Calculated properties

An O atom (bonded to 1 In and 2 Ga; to 1 In and 3 Ga without the defect; 3.13 Å from the defect) at an O vacancy (charge +2; the missing O was bonded to 2 In and 1 Ga; nearest metals Ga at 2.5 Å, In at 2.5 Å, In at 2.6 Å, Ga at 2.7 Å and In at 3.4 Å) in amorphous InGaO_x (In/Ga = 1/1) was studied in LAK on r2SCAN geometries (remark: such values missed their lab check; a learned potential made the glass), where its nuclear quadrupole coupling constant C_Q of ¹⁷O equals 3.52 MHz.
Within a mean-field microkinetic model on optB88-vdW//rev-vdW-DF2 (worse than guessing on published processes), two-step thermal ALD of molybdenum on Mo(110) (bis(methylbenzene)molybdenum, then H2O2) (doses: 10 Pa for 2 s then 100 Pa for 10 s, with 5 s purges) (remark: this model missed its lab check; depends on steps whose barriers are unknown; the model has no sink for the precursor's carbon, so any that stays limits growth; saturation is unsure, as dense layers rebuild the surface; no growth of Mo, with solid MoO2 favoured; that may be false, as this functional puts deposition too far uphill; the lack of growth may be false, as a ligand can't leave in the model) is found to have a net growth per cycle (GPC) of Mo at 100 °C of 0.00 atoms/nm², a net growth per cycle (GPC) of Mo at 200 °C of 0.00 atoms/nm² and a net growth per cycle (GPC) of Mo at 300 °C of 0.00 atoms/nm².
The Na(Y) defect in YAG (yttrium aluminium garnet) was studied in DD-RSH-CAM (remark: a further charge may be stable), where its highest stable charge state equals 4 e and its lowest stable charge state equals -2 e.
The etch step *Hf + *NH2 + HBr(g) → *Hf-Br + NH3(g) (HBr turning NH2 into NH3) on aminated monoclinic HfO2(001), with 3.8 bridging NH2 and 3.8 bridging OH per nm² (1.06 nm² cell) was studied in RPBE//r2SCAN+rVV10 (remark: not checked against measurements; a better way to the gas may need less; no saddle was found; the surface is metastable, as it has a lower form), where its maximum energy climb along the path through desorption, from any state to a later one equals 0.26 eV.
Si-terminated IrSi(011) slab (axes b < a < c) carrying adsorbed CH3CHO was studied in optB88-vdW//rev-vdW-DF2 (remark: the same calculation in rev-vdW-DF2 missed its lab check), where its adsorption energy E_ads (negative = bound) equals -1.64 eV and its ΔE_form with CH4, H2O and H2 gases as the energy reference equals 0.85 eV.
Within B2GP-PLYP-D3(BJ)//ωB97X-D3(BJ), HfHCl2⁺ formation from gas-phase HfHCl3 (e⁻ + HfHCl3 → HfHCl2⁺ + Cl + 2e⁻) (remark: not checked against measurements) is found to have a thermodynamic threshold energy at 0 K of 12.98 eV.
Within r²SCAN, C segregated to the coincidence interface between Ru(0001) and N-terminated wurtzite AlN(000-1) (one impurity atom per 0.76 nm², near-coincidence match of 4:3 surface cells, in-plane rotation 30°, misfit accommodated by straining AlN 0.5% and 0.5%) (remark: not checked against measurements; an idealized interface, with no sites tried inside the AlN; includes a transfer of charge that parted faces wouldn't have) is found to have a free surface segregation energy, bulk Ru interstitial site → AlN fracture surface (negative when surface-bound) of -2.50 eV.
Within ωB97X-D3(BJ), the gas-phase oxidative-addition pathway from RhH(CO)3 + SiH4 to RhH2(SiH3)(CO)3 is found to have a Si–H distance in the product (broken bond) of 2.44 angstrom, a MBO of the broken Si–H bond in the product of 0.10, a r_Rh–Si (new bond, product geometry) of 2.37 angstrom, a Mayer bond index for the Rh-Si bond formed in the product of 0.82, a r_Rh–H (new bond, product geometry) of 1.58 angstrom and a Mayer bond index for the Rh-H bond formed in the product of 0.79.
Within HSE06-D3(BJ)//r2SCAN+rVV10, the reaction H* + H* → H2(g) (recombinative desorption) at two bonded surface atoms (Ga-H and N-H) on otherwise bare GaN(10-10) with its in-plane lattice constants changed by −3.0% (surface supercell of 1.24 nm²) (remark: not checked against measurements) is found to have an energy of reaction to the separated products of 2.10 eV, a reaction energy with products still adsorbed of 1.89 eV and a desorption energy of the gaseous product of 0.22 eV.
Within r2SCAN-D4/SMD//B3LYP-D4, the aqueous reaction NH3 + SiCl(SiH3)3 → HCl + Si(NH2)(SiH3)3 (undissociated molecules at 1 mol/L in pure water, no explicit solvent) (remark: checked against only a few measurements) is found to have a Gibbs free energy change for the reaction at 25 °C of 57.2 kJ mol⁻¹.
An O atom (bonded to 2 In and 2 Zn; 3.79 Å from the defect) at an O vacancy holding one H (charge -1; as H on metal; the missing O was bonded to 2 In and 1 Ga; nearest metals Ga at 1.5 Å, In at 1.7 Å, In at 2.3 Å, Ga at 3.8 Å and In at 3.9 Å) in amorphous InGaZnO_x (In/Ga/Zn molar ratio 2/1/1) was studied in LAK on r2SCAN geometries (remark: such values missed their lab check; a learned potential made the glass; metals trap two of the electrons, and in HSE06 such forms are almost never as stable as charge +1), where its nuclear quadrupole coupling constant C_Q of ¹⁷O equals 4.01 MHz.
Within PBEsol (partly with r2SCAN force constants) + T-matrix and Boltzmann transport, the Te(C) defect in 4H-carborundum (4H structure, k site of the C sublattice, defect charge +2, 1e20 defects per cm³, phonon-carrier scattering excluded) (remark: the same calculation in r2SCAN missed its lab check on dopants that give free carriers; the defect's scattering is probably a little low; from a small supercell, whose images affect the defect strongly) is found to have an average rate of phonon scattering by defects at 2 THz from bond-stiffness changes alone of 0.12 ns⁻¹, an average rate of phonon scattering by defects at 3 THz from bond-stiffness changes alone of 0.69 ns⁻¹, an average rate of phonon scattering by defects at 4 THz from bond-stiffness changes alone of 3.2 ns⁻¹, an average rate of phonon scattering by defects at 6 THz from bond-stiffness changes alone of 52 ns⁻¹, an average rate of phonon scattering by defects at 8 THz from bond-stiffness changes alone of 140 ns⁻¹ and an average rate of phonon scattering by defects at 12 THz from bond-stiffness changes alone of 96 ns⁻¹.
Within ωB97X-D3(BJ), the transition state of the gas-phase reaction Ru(cyclo[CHCHCHCHN])(EtCp) + Si(NH2)4 → Ru(EtCp)(NH2) + Si(NH2)3(cyclo[NCHCHCHCH]) (singlet path, step 2 of 2; second reactant: a molecular model of an amino group; surface modeled: silicon nitride) is found to have a d(Si–N) for the bond formed by the reaction of 2.53 angstrom and a Mayer bond order for the silicon–nitrogen bond established in the course of the reaction of 0.20.
gaseous Ca(OtBu)2 was studied in PBE0-D3(BJ), where its dipole moment equals 1.17 D, its highest occupied molecular orbital (HOMO) energy equals -6.58 eV, its theoretical HOMO/LUMO gap, ΔE_H-L equals 5.26 eV, its ZPVE equals 654.2 kJ mol⁻¹, its absolute entropy at 298 K (standard state) equals 529 J/(mol K) and its harmonic ν̃ of the most intense IR band equals 1246 1/cm.
Si solute atom at an Al lattice site, coherent TB on (111), in Al (aluminium) [#225] (ΔE = E(site) − E(bulk site)) was studied in RPBE on rescaled r2SCAN geometries (VASP) (remark: not checked against measurements), where its site energy ΔE in a hexagonal (ABA) stacking environment, 0.0 Å from the central plane of the planar defect equals -0.033 eV and its E_site at d = 2.3 Å from the fault center (cubic layer) equals -0.007 eV.
Within r2SCAN+rVV10//rev-vdW-DF2, the reaction HCO* → CH* + O* on Al-terminated γ-TiAl(110) (remark: the same calculation in rev-vdW-DF2 missed its lab check; the slab's lower magnetic state isn't used) is found to have an activation energy (E_a) relative to the adsorbed reactant state of 0.27 eV.
Within LAK ΔSCF on r2SCAN geometries, a metal with a share of the trapped electrons at an O vacancy holding one H (charge -1; with two electrons trapped on metals) in InGaZnO4 in a low-density amorphous state at 5.53 g/cm³ (remark: not checked against measurements; a learned potential made the glass; without the cell's charged background, about 0.2 eV higher per unit of positive charge; some sites may ionize in a larger cell; some sites aren't minima in HSE06; some sites include a lasting rearrangement of the glass; most sites are probably less stable than at charge +1) is found to have a minimum Zn 2p core-level binding-energy shift over 10 Zn sites (relative to the Zn mean in the defect-free film) of -0.72 eV and a Zn 2p core-level binding energy shift relative to the Zn average in the defect-free film (maximum over 10 sites where the atom is Zn) of 0.60 eV.
the reaction TiF4* + SiH3* → TiF3* + SiH3F* on Si-terminated C49-TiSi2(021) (axes a < c < b) was studied in r2SCAN+rVV10//rev-vdW-DF2 (remark: the same calculation in rev-vdW-DF2 missed its lab check; only an estimate, as no saddle converged; further bonds break past the saddle), where its E_a relative to separately adsorbed reactants equals 0.43 eV.
Within rev-vdW-DF2, CH3NH2(a) → CH3NH(a) + H(a) on HfN(100)-Hf/N (remark: the program warned about an electronic state; the barrier may be too low, as DFT didn't follow the whole path) is found to have a breaking N-H bond distance at the TS of 1.48 angstrom, an abs(ν_imag) at the TS, rigid slab of 914 1/cm, a net QTAIM charge on the adsorbate in the transition state of -0.20 e and a zero-point vibrational energy correction to the forward reaction barrier of -0.20 eV.
Within LAK + Landauer transport, the Σ13 (31-40) twin boundary in WC-type MoP (remark: the same calculation in r2SCAN missed its lab check on pure metals' clean boundaries) is found to have a RA of 3.91 fΩ m², an electron reflection coefficient R (mean) of 69.6 % and an area-normalized Landauer conductance of 0.1779 ×10¹⁵ S/m².
Within rev-vdW-DF2, AlMe3 adsorbed on bare ZrN(100) (coverage 0.73 per nm², intact) is found to have a shortest adsorbate–surface Al–N distance of 1.94 angstrom.
Within PBEsol, Co-doped Σ7 (321)[-111] symmetric tilt grain boundary in bcc W (one segregated atom for every 0.94 nm² of boundary) (remark: the same calculation in r2SCAN missed its lab check) is found to have a minimum segregation energy over all sites, relative to a substitutional site in bulk W (negative if bound) of -1.36 eV.
Within PBEsol, polar orthorhombic ZrO2 (space group Pca2_1) with 3.12% of the cations replaced by La and 3.12% by Nb (cell and ions relaxed to zero stress, single Zr30LaNbO64 SQS cell, single-domain state, 1 along the long axis, 3 along P measured from the fluorite phase) (remark: not checked against measurements) is found to have a piezoelectric strain constant d33 of -2.9 pm/V, a piezoelectric strain constant d31 of -3.4 pm/V, a piezoelectric strain constant d32 of -2.7 pm/V, a piezoelectric strain constant d15 of -3.4 pm/V, a piezoelectric strain constant d24 of 10.5 pm/V and a piezoelectric strain coefficient d33,f of a laterally clamped film, along c of -4.88 pm/V.
Ni2Zn3Ge [#227] (r2SCAN lattice parameters and atomic positions) was studied in r²SCAN, where its areal ballistic conductance for transport normal to the (001) plane equals 0.560 ×10¹⁵ S/m², its areal ballistic conductance for transport normal to the (110) plane equals 0.571 ×10¹⁵ S/m² and its areal ballistic conductance for transport normal to the (111) plane equals 0.564 ×10¹⁵ S/m².